Calculated properties

anatase TiO2 (I41/amd) with H on 3.12% of the O sites (1.8×10²¹ cm⁻³), periodic array of neutral dopants, at the undoped r2SCAN lattice, no spin-orbit coupling by TASK on r²SCAN geometries (remark: the same calculation in HSE06 missed its lab check) => calculated energy gap change due to doping, between the band edges of host character 0.189 eV
clean c-TaN(100) with a distorted structure, intact adsorbed InMe3, at a coverage of 0.65/nm² by r²SCAN on r²SCAN+rVV10 geometries (remark: the thin slab distorts; the surface is metastable, as it has a lower form; at best metastable, as a reacted form is lower) => work function Φ of the adsorbate/substrate system 3.07 eV
amorphous indium gallium oxide with an atomic In:Ga ratio of 1:1, O atom (bonded to 3 In and 1 Ga; 2.41 Å from the defect) at an O vacancy holding one H (charge +1; as H on metal; the missing O was bonded to 1 In and 2 Ga; nearest metals Ga at 1.9 Å, In at 2.2 Å, Ga at 2.4 Å, Ga at 2.9 Å and Ga at 3.5 Å) by HSE06 on r²SCAN geometries (remark: such values missed their lab check; a learned potential made the glass; the sign means little, as η is near 1) => NQCC C_Q for ¹⁷O -2.98 MHz
α-GaN, substitutional Pd on the Ga site, charge +1, spin 1, about C3v symmetry, nucleus: N with 1 Pd at 1.97 Å and 3 Ga at 2.00 Å, 1.97 Å from the atom with the most spin by hybrid DFT (HSE06) => isotropic part of the nitrogen-14 hyperfine tensor 1.23 MHz, ¹⁴N anisotropic hyperfine constant b (A∥ = a + 2b) -1.97 MHz, ¹⁴N nuclear quadrupole coupling constant 4.37 MHz, asymmetry of the EFG tensor 0.00, Voronoi spin population of the atom 0.003 electrons, N_s↑ − N_s↓ in the atom's PAW sphere 0.001 electrons
Mo diffusion along the coincidence interface of Ru(0001) with Ta-terminated WC-type TaN(0001), coincidence-site match of 16:13 surface cells, θ = 13.9°, TaN strain 2.2%, 2.2% by RPBE (remark: the same calculation in r2SCAN missed its lab check; an idealized interface; metastable, as the host can rebuild around the defect) => E(Mo_Ru + V_Ru pair) − E(most stable Mo state there) 1.33 eV
ferroelectric LiNbO3, substitutional Ag on the Li site by DFT (r2SCAN) => silver Bader net charge at a total defect charge of +4 1.57 e, silver Bader net charge at a total defect charge of +3 1.41 e, silver Bader net charge at a total defect charge of +1 1.03 e, silver Bader net charge at a total defect charge of 0 0.69 e
amorphous In-Zn oxide (In:Zn = 1:3), O atom (neighbours Zn at 1.90 Å (which has 4 O), Zn at 1.98 Å (4 O), Zn at 2.04 Å (4 O), Zn at 2.05 Å (5 O)), defect-free, quenched sample 5, 1 eV broadening, energy scale calibrated to ZnO's measured peak by r²SCAN with a full core hole (remark: such values missed their lab check; a learned potential made the glass) => leading-edge position of the O K-edge XAS at σ_abs = 0.25 Mb 532.02 eV, O K-edge XAS centroid (528–548 eV) 538.70 eV, energy of the 1st of 4 peaks in the oxygen K-edge X-ray absorption spectrum 535.2 eV, absorption peak position E_peak at the O K edge (peak 2 of 4) 540.1 eV, oxygen K-edge NEXAFS peak position (3rd peak out of 4) 541.9 eV, E_peak (O K-edge XAS, peak 4 of 4) 546.8 eV
SiH3Cl on the Si-terminated (110) surface of Mo3Si precovered with 17.7 Mo/nm², 1.35 nm² of surface per periodic cell by optB88-vdW//rev-vdW-DF2 (remark: the same calculation in rev-vdW-DF2 missed its lab check on clean surfaces; an adsorbed state may be short-lived; it may split as it lands) => adsorption energy E_ads (negative = bound) -0.89 eV
adsorbed Re cluster of size n = 5 on an isolated MoS2 monolayer with a 1/16 fraction of S vacancies in its top S plane, energetically preferred 3D or upright adsorption geometry by r²SCAN+rVV10 => minimum Re-Re interatomic distance in the cluster 2.34 Å, d_min to surface S 2.32 Å, cluster charge by Bader (QTAIM) partitioning 1.23 e, Hirshfeld-partitioned net spin moment on the supported cluster 0.5 Bohr magnetons, binding energy of the cluster to the surface, relative to the free cluster in the same frozen geometry (positive if bound) 9.77 eV
diamond cubic Si in Fd-3m, Bi on Si's site next to interstitial Si, net spin 1 μB at charge +2 and 0 μB at charge +1, in a metastable form at charge +2 by HISS (remark: one charge is never the lowest (negative U); the pair isn't bound at some charges; such values missed their lab check) => lattice relaxation energy in charge state +2, starting from the relaxed structure of charge state +1 0.30 eV, lattice relaxation energy in charge state +1, starting from the relaxed structure of charge state +2 0.42 eV
the aqueous equilibrium [Pt(NH2OH)(H2O)3]²⁺ + NH2OH ⇌ [Pt(NH2OH)2(H2O)2]²⁺ + H2O, ligand, in any protonation state: hydroxylamine by LC-ωPBE-D3(BJ)/SMD//B3LYP-D4 with no outer waters (remark: the same calculation in ωB97M-V/SMD missed its lab check; the method's mean absolute error on like measurements is 10.4 log units) => log10 of the association constant at 25 °C 12.8
hydrogen interstitial (H_i) in the vicinity of the SiO2–4H-SiC(11-20) interface, within amorphous SiO2, 0.1 Å off interface 1, attached to 1 C in charge state q = +1, to 2 Si in charge state q = -1 by DFT (r2SCAN) (remark: one site in one model; shallow levels aren't counted; its depth differs with its charge) => q(E_F = E_VBM), 4H-SiC 1 e, stable charge q for a Fermi energy at the 4H-SiC conduction-band edge -1 e
Hf-doped 2H-WSe2 (P63/mmc) with 4.17% of W sites substituted (6.7×10²⁰ cm⁻³), layered crystal in bulk form, neutral dopant superlattice, r2SCAN+rVV10 cell parameters of the undoped host, SOC excluded by LAK on r²SCAN+rVV10 geometries (remark: the same calculation in HSE06 missed its lab check) => optical mass for E ∥ c in the rigid-band model of the undoped crystal at matched hole density 1.21 m₀, optical effective mass in the plane normal to c of the pure host with the Fermi level rigidly shifted to give the same hole density 0.726 m₀
Si3N4 on Si(111), N atom (bonded to 3 Si at 1.76 to 1.77 Å; 3.4 Å from the defect's centre; 0.7 Å into the amorphous Si3N4 from the interface) at an N vacancy (charge 0; spin moment 1 μB; 1.2 Å into the amorphous Si3N4 from the interface) in a stack by PBEsol ΔSCF on HSE06 geometries (remark: atoms' shifts narrowly missed their lab check; one small model of the interface) => N 1s core-level shift in the initial-state approximation, with respect to the same atom in the absence of the defect -0.07 eV, core-hole screening contribution to the N 1s shift with respect to the same atom in the absence of the defect -0.15 eV
non-attaching electron-impact ion-pair formation SiCl2(py) → SiCl(py)⁺ + Cl⁻ in the gas phase, py: pyridine by CCSD(T)//ωB97X-D3(BJ) (remark: not checked against measurements) => thermochemical threshold at 0 K 6.44 eV
4-atom Pd cluster on β-Si3N4(10-10) with 4.5 NH2 and 4.5 NH per nm², lowest-energy structure found, unreacted with the surface by DFT (PBEsol) (remark: the same calculation in r2SCAN+rVV10 missed its lab check; may include a change of the surface itself) => per-atom dissociation energy of the supported cluster into isolated adatoms 0.59 eV, binding energy of one atom to the rest of the adsorbed cluster, relative to an isolated adatom (positive if bound) 1.27 eV